Calculated properties

LiBiO2 (C2/c)
functional: AFQMC
cohesive energy: 3.975 eV/atom

AuGaO2 (R-3m), pressurized to 10 GPa
functional: r²SCAN+rVV10
calculated band gap: 0.32 eV

AuNi2Si (I4/mcm)
functional: PBEsol
density of states within about 0.4 eV of the Fermi level: 0.534 states/eV per atom
shear modulus (Hill average): 58.02 GPa
Young's modulus (Hill average): 157.8 GPa
elastic constant C11: 278.6 GPa
elastic constant C12: 126.2 GPa
elastic constant C13: 147.4 GPa

Na4RaP2 (R-3m), -1% strain applied along the [1-100] axis
functional: PBEsol
remark: without LO-TO splitting
highest zone-center phonon: 244 cm-1

BeHg3S4 (I-42m), -1% (001) biaxial strain
functional: r2SCAN
energy relative to the unstrained cell: 0.936 meV/atom
mean in-plane stress, positive in tension: -0.675 GPa

Ti2Zn2InGa (P-6m2)
functional: HSE06
remark: doubtful: it includes the strain energy of another functional's geometry
formation energy: -0.22 eV/atom

GaB2P3 (P3m1), -0.8% (0001) biaxial strain
functional: HSE06
volume: 14.0 Å³/atom

CuCN (R3m)
functional: HSE06+D3
calculated band gap: 4.18 eV

Zr2CN4 (P-3m1)
functional: PET-MAD-S 1.6 (machine-learned potential)
remark: without LO-TO splitting
highest zone-center phonon: 2076 cm-1

Mg5ZnSe6 (Cm)
functional: HSE06
volume: 25.8 Å³/atom

Sr2RuAlO6 (Fm-3m), +1.5% equibiaxial strain in (001), other strain components zero
functional: HSE12s
remark: not the ground state
magnetic moment: 0.30 μB/atom

Ba3SSe2 (P-3m1)
functional: r2SCAN
calculated smallest direct gap: 2.595 eV